Computed values

monoclinic Ca$_{2}$BiScO$_{6}$ (space group P2$_{1}$/c, #14) by DD-RSH-CAM with spin-orbit coupling -> computed DD-RSH-CAM E$_{g}$(min. direct) − E$_{g}$(fundamental) 0.19 eV
chalcopyrite ZnSiP$_{2}$ (space group I$\bar{4}$2d, #122) by DD-RSH-CAM with spin-orbit coupling -> computed DD-RSH-CAM E$_{g}$(min. direct) − E$_{g}$(fundamental) 0.00 eV